hexagonal Ta3Pd2PtIn3 (P-62m) by r2SCAN → V/N 18 Å³/atom